HSE06-D3(BJ)//r2SCAN+rVV10 run on clean Si(001)-2×1, neutral P atom on Si's site, 2.36 nm² cell (remark: r2SCAN+rVV10 missed its lab check; its electronic state is in doubt) finished: segregation energy from the ninth to the sixth atomic layer, negative if favourable = -0.14 eV